First-principles data

With r²SCAN+rVV10, we obtain for N-doped antipolar Pbca Hf$_{0.5}$Zr$_{0.5}$O$_2$ (3.12% of anion sites) with charge-compensating vacancies on 1.56% of the O sites (coherent with the (111) plane of the polar phase at -2% biaxial strain, in its own most stable orientation, one SQS supercell (Hf$_{16}$Zr$_{16}$O$_{61}$N$_2$)) an effective coordination number of N of 3.8 and a mean bond length of N of 2.105 Å.
With PBEsol on HSE06 geometries, we obtain for zirconium replacing gallium in zinc-blende GaP (charge -1, spin 1, about Td symmetry, nucleus: Ga with 4 P at 2.35 to 2.36 Å, 7.72 Å from the atom with the most spin, mean of 12 alike) (remark: a mean over unlike nuclei or directions) a net spin on the atom (in its Voronoi cell) of 0.004 electrons.
Calculations on interstitial H (charge 0; as H on metal; nearest metals Zn at 1.7 Å, Zn at 1.8 Å, Ga at 3.1 Å, Zn at 3.4 Å and Ga at 3.6 Å) in reduced-density amorphous InGaZnO$_4$ (ρ = 5.53 g cm⁻³) with HSE06 (remark: not checked against measurements; a learned potential made the glass; the structure isn't a minimum in HSE06) yield an energy relative to the mean of the two neighbouring charge states (positive if this form is never stable, counting only the hydride at -1) of 2.39 eV.
With ωB97M-V/C-PCM//B3LYP-D4, we obtain for the aqueous etch step in which the Si-O bond of the Al-silicate cluster Si(OH)$_3$-OAl(OH)$_2$(H$_2$O) is acid-hydrolyzed with H$_3$O⁺ (explicit solvation by 3 further H2O, 1 mol dm⁻³ etchant, by an associative mechanism) (remark: this method missed its lab check; includes the metal's uptake of water; the metal may hold too few waters; forms with a further bridge, which can be much lower, were left out) a Gibbs energy of the reactant complex relative to the separated reactants (25 °C) of -42.0 kJ/mol, a Gibbs energy of the first intermediate relative to the separated reactants (adduct, 25 °C) of 26.4 kJ/mol, a Gibbs energy of the second transition state relative to the separated reactants (H transfer, 25 °C) of 36.1 kJ/mol, a Gibbs energy of the second intermediate relative to the separated reactants (adduct, 25 °C) of 12.2 kJ/mol and a Gibbs energy of the third transition state relative to the separated reactants (Si-O breaks, 25 °C) of 28.5 kJ/mol.
With HSE06 on r²SCAN geometries, we obtain for cubic BN (F-43m) with a 1.56% Sn fraction on the B sublattice (1.3×10²¹ cm⁻³) (periodic charge-neutral doping, pristine r2SCAN lattice constants, SOC not included) (remark: not checked against measurements) a Fermi level above the conduction band edge of 0.481 eV.
With RPBE, we obtain for Pd at the coincidence interface of Mo(110) with β-Si3N4(0001) (one solute atom per 1.05 nm², matched at 15:2 surface cells, rotated by 19.5°, Si3N4 strained by 3.6% and 1.5%) (remark: the same calculation in r2SCAN missed its lab check; an idealized interface, with no sites tried inside the Si3N4; the fracture surfaces are metastable) a Rice-Wang change in the work of separation per solute atom (negative if embrittling) (solute on the Mo fracture surface) of 0.10 eV.
With r²SCAN+rVV10, we obtain for the reaction SiH4(g) + H* → SiH3* + H2(g) (exchange with a surface group; the molecule's Si atom gives one of its own H atoms to the leaving group, and takes the surface's) at a surface Sn atom next to Ge on Ge(001)-(2×1):H (2.56 nm² surface cell) a Si-Sn distance at the transition state (a bond that the reaction forms) of 3.74 Å, a Si-H distance at the transition state (a bond that the reaction forms) of 2.92 Å, a H-H distance at the transition state (a bond that the reaction forms) of 1.15 Å, a Si-H distance at the transition state (a bond that the reaction breaks, shorter of two) of 1.52 Å, a Si-H distance at the transition state (a bond that the reaction breaks, longer of two) of 1.65 Å and a Sn-H distance at the transition state (a bond that the reaction breaks) of 1.73 Å.
With rev-vdW-DF2, we obtain for an ordered monolayer of the carboxylic acid C13H23F3O2 (R-COOH → RCOO* + ½ H2, R = 12,12,12-trifluorododecyl) on clean Ag(111) (4.63 molecules per square nanometre, with 1 in the computational cell) (remark: this kind of calculation missed its lab check; such tilts were far too large) a tilt of the tails from the surface normal of 37 degrees.
Calculations on gaseous W(OH)2 (name: dihydroxotungsten) with G0W0@ωB97X-D3(BJ)//ωB97X-D3(BJ) (remark: not checked against measurements; a ground state's spin is unsure) yield a binding energy of occupied level 7 (counted from the highest, with levels of like energy grouped) of 19.5 eV, a binding energy of occupied level 8 (counted from the highest, with levels of like energy grouped) of 30.7 eV and a binding energy of occupied level 9 (counted from the highest, with levels of like energy grouped) of 31.4 eV.
With HSE06, we obtain for an interstitial H atom near the interface of a HfSiO$_4$ layer on Si(001) (4.1 Å into the amorphous HfSiO4 from interface 2, the lower (001) face of Si against HfSiO4, bonded to 1 O at charge +1, bonded to 1 Hf + 1 Si at charge -1) (remark: one site in one model) a net spin moment (charge state -1) of 0.00 μB, a length of the H atom's shortest bond, to Si (charge state -1) of 1.482 Å and an intrinsic atomic orbital (IAO) charge of the H atom (charge state -1) of -0.22 e.
Calculations on a polar Pca2_1 Hf$_{0.5}$Zr$_{0.5}$O$_2$(001) slab between the (110) faces of two tungsten electrodes shorted together (film of 8 cation layers, cation-ordered alloy, lattice-matched bcc W, sharp interfaces and one domain, cubic fluorite as the P = 0 reference, first metal plane of the top electrode made of Mo, P down, away from the top interface) with r²SCAN+rVV10 (remark: not checked against measurements) yield an out-of-plane polarization in the film's middle as a share of the bulk's of 106 %.
With RPBE on rescaled rev-vdW-DF2 geometries, we obtain for subsurface interstitial O under the Si/Ti-terminated Ti5Si3(0001) surface (the most weakly bound atom of an adsorbed layer of 10.4 O atoms/nm² (5 per cell), with the others left on the surface, most stable site up to 2.15 Å deep) (remark: the same calculation in rev-vdW-DF2 missed its lab check on pure metals; reference state: metastable, as a structure with one of the layer's atoms under the surface lies lower) an energy relative to O on the surface of -1.44 eV.
Calculations on antipolar orthorhombic (Pbca) ZrO2 with Si on 3.12% of the cation sites and Sn on 3.12% of the cation sites (stress-free, one quasi-random Zr30SiSnO64 cell) with r²SCAN+rVV10 yield an effective coordination number of Si of 4.7, a mean bond length of Si of 1.767 Å, an effective coordination number of Zr of 6.8, a mean bond length of Zr of 2.147 Å, an effective coordination number of Sn of 6.7 and a mean bond length of Sn of 2.124 Å.
With PBEsol ΔSCF on r²SCAN+rVV10 geometries, we obtain for a C atom (in C12H9Co2O6; bonded to O and Co, and to Ru of the surface) of reacted dicobalt hexacarbonyl tert-butylacetylene (split into C12H9Co2O6 (on O and Ru) and H (on Ru)) on Ru(0001), with a quarter layer of O in hcp hollows (2×2) (coverage 0.57 per nm²) (remark: not checked against measurements; other products may be lower) a core-level C 1s binding-energy shift (relative to C bonded to O and Co in gaseous CCTBA, a mean over 6 such atoms, after adding the adsorbate-free surface's work function) of -2.26 eV.
Calculations on Ge (Fd-3m) with Pb on 0.781% of the Ge sites (3.4×10²⁰ cm⁻³) (periodic array of neutral dopants, at the undoped r2SCAN lattice, no spin-orbit coupling, conduction band edge taken at L) with HSE06 on r²SCAN geometries (remark: not checked against measurements) yield a shift of the valence band edge on doping (aligned at the host's cores) of 0.024 eV, a spectral weight kept by the valence band edge of 98 %, a share of the valence band edge on Pb of 1.6 %, a shift of the conduction band edge on doping (aligned at the host's cores) of 0.002 eV, a spectral weight kept by the conduction band edge of 99 % and a share of the conduction band edge on Pb of 0.7 %.
With r²SCAN ΔSCF on r²SCAN+rVV10 geometries, we obtain for an O atom (in C5H14OSbSiTe; bonded to C and Sb; accepting an H bond from O) of the adsorbed product of the step O-Sb(OEt)2* + Te(SiMe3)2 → O-Sb(OEt)(Te(SiMe3))* + SiMe3(OEt) (earlier: Sb(OEt)3 binds at O-H and loses OEt as EtOH) on α-cristobalite SiO2(101) with 4.9 single silanols per nm² (coverage 0.61 per nm²) (remark: not checked against measurements; the product may have lower forms; less sure, as electrons probably drifted into a level that the hole pulls down) a core-level O 1s binding-energy shift (relative to O bonded to C and Sb in gaseous Sb(OEt)3) of 0.19 eV and a final-state (screening) part of the O 1s shift (relative to O bonded to C and Sb in gaseous Sb(OEt)3) of -0.85 eV.
With LAK on r²SCAN geometries, we obtain for an O atom (neighbours Ga at 1.91 Å (which has 5 O), Ga at 1.93 Å (5 O), In at 2.31 Å (5 O), In at 2.50 Å (6 O); 2.71 Å from the defect) at interstitial H (charge -1; as H on metal; nearest metals In at 1.8 Å, In at 2.1 Å, Ga at 2.7 Å, In at 3.2 Å and Ga at 3.4 Å) in amorphous In-Ga-O with In:Ga = 1:1 (remark: such values missed their lab check; a learned potential made the glass; usually not the lowest form at this charge; includes a lasting rearrangement of the glass) a quadrupole coupling C_Q of ¹⁷O of -3.56 MHz and a field-gradient asymmetry η of 0.35.
Calculations on an N vacancy with added F near the interface of Si3N4 on the polar faces of GaN (3.9 Å into the GaN from interface 1, the Ga face, (0001), of GaN against Si3N4) with HISS (remark: one site in one model; the same calculation in HSE06 missed its lab check) yield a transition level above valence band of GaN (+2/0) of 3.00 eV.
With rev-vdW-DF2, we obtain for an ordered monolayer of the alkyne C6H10 (R-C≡CH → RCC* + ½ H2, R = butyl) on clean NiAl(110) surface (3.46 molecules per square nanometre, with 2 in the computational cell) (remark: this kind of calculation missed its lab check) a monolayer thickness (from the uncoated surface's top atom to the molecules', not counting H) of 4.9 Å.
Calculations on the reaction Ni(CH2CHCH2)(Cp)* → Ni(Cp)* + CH2CHCH2* on Si-terminated NiSi2(111) precovered with 5.2 CH2CHCH2 per nm² (surface cell area 1.15 nm²) with rev-vdW-DF2 (remark: this method missed its lab check on clean surfaces' barriers; the surface itself rearranges; the layer rearranges into a lower form than its reference; the barrier may be too high, as the path starts above the reactants' lowest state; counts from the reactant's rearranged layer; the top may be too high, as its layer is in a higher form than the reactant's; the search may have missed a lower arrangement of the layer; the path may rise further; a lower path may have been missed; only an estimate, as no saddle converged) yield an activation barrier from the adsorbed reactant of 3.80 eV.
Calculations on an O atom (bonded to 2 In and 2 Zn; 3.00 Å from the defect) at interstitial H (charge -1; as H on metal; nearest metals Zn at 1.6 Å, Zn at 1.6 Å, In at 2.9 Å, In at 2.9 Å and In at 3.2 Å) in amorphous In-Zn-O with In:Zn = 1:1 with LAK on r²SCAN geometries (remark: such values missed their lab check; a learned potential made the glass; usually not the lowest form at this charge; includes a lasting rearrangement of the glass) yield a quadrupole coupling C_Q of ¹⁷O of 2.51 MHz.
Calculations on an isolated slab with 6 metal-atom layers built from bulk ferroelectric Pca21 ZrO$_2$ in the (001) orientation (P along [001], 1×2 supercell, 2 each of OH⁻ on the (+) polar surface and H⁺ on the (−) polar surface, Zr-site doping with 2 Sc plus 1 O vacancy per 53 Å² supercell, Sc in cation layer 1 counted from the (+) surface) with r²SCAN+rVV10 (remark: not checked against measurements; includes a lasting rearrangement of the host) yield a mean change on doping in the bond vectors of cation layer 1 (counted from the polarization's positive face) of 0.73 Å, a mean change on doping in the bond vectors of cation layer 2 (counted from the polarization's positive face) of 0.56 Å, a mean change on doping in the bond vectors of cation layer 3 (counted from the polarization's positive face) of 0.26 Å, a mean change on doping in the bond vectors of cation layer 4 (counted from the polarization's positive face) of 0.14 Å, a mean change on doping in the bond vectors of cation layer 5 (counted from the polarization's positive face) of 0.08 Å and a mean change on doping in the bond vectors of cation layer 6 (counted from the polarization's positive face) of 0.03 Å.
Calculations on near-interfacial O_i defect in an a-HfO$_2$/a-InGa$_3$Zn$_2$O$_8$ stack (on the a-HfO$_2$ side, 0.7 Å from interface 1, bonds: 1 O at charge +2, 2 Hf and 2 Zn at charge -2) with HSE06 (remark: one site in one model; not converged with the cell's size; its depth differs with its charge; this method missed its lab check; includes rebonding) yield a vertical level above valence band of amorphous InGa3Zn2O8 (charge +2 to +1) of 3.66 eV, a relaxation energy after the vertical transition (charge +2 to +1) of 2.31 eV and a mass-weighted displacement ΔQ between the charge states (+2/+1) of 12.0 amu^½ Å.
With DD-r²SCAN, we obtain for palladium replacing aluminum in wurtzite AlN (net magnetization 1 μB (q = +2), 2 μB (q = +1)) (remark: such values missed their lab check) a relaxation energy (charge +2, from the geometry of charge +1) of 0.57 eV, a Huang Rhys factor (charge +2, from the geometry of charge +1) of 8.1, an effective phonon energy (charge +2, along the +2/+1 configuration coordinate) of 58 meV, a relaxation energy (charge +1, from the geometry of charge +2) of 0.64 eV, a Huang Rhys factor (charge +1, from the geometry of charge +2) of 8.9 and an effective phonon energy (charge +1, along the +2/+1 configuration coordinate) of 61 meV.